Simulation summary

According to HSE06 on r2SCAN geometries, an In atom (neighbours O at 1.98, 2.06 and 2.09 Å; H at 1.90 Å; nearest metal Zn at 3.31 Å; 1.9 Å from the defect) at an O vacancy holding one H (charge 0; as H on metal; the missing O was bonded to 2 In, 1 Ga and 1 Zn; nearest metals Zn at 1.7 Å, Ga at 1.9 Å, In at 2.3 Å, In at 2.6 Å and In at 3.9 Å) in amorphous InGaZnO4 of low density (5.24 g/cm³) (remark: a learned potential made the glass; this form is never the stable one in HSE06) has an atomic s spin population ρ$_{s}$ in the PAW sphere of 0.017 electrons, a p component of the local spin magnetization in the PAW sphere of 0.028 electrons and an atomic d spin population ρ$_{d}$ within the PAW radius of 0.007 electrons.